| Crystal | Symmetry | Functional | Imaginary dielectric function ε<sub>2</sub> (interband only) at 3 eV | Imaginary dielectric function ε<sub>2</sub> (interband only) at 5 eV |
|---|---|---|---|---|
| AmOBr | P4/nmm | r2SCAN | 0.52 | 1.8 |
| AgIn<sub>4</sub>F<sub>12</sub> | I4/mmm | r2SCAN | 0.02 | 0.11 |
| Ba<sub>3</sub>Pd<sub>2</sub>Zn<sub>3</sub> | Cmcm | r2SCAN | 7.4 | 3.1 |
| Ba<sub>2</sub>Bi<sub>3</sub> | P4/mbm | r2SCAN+rVV10 | 11 | 4.3 |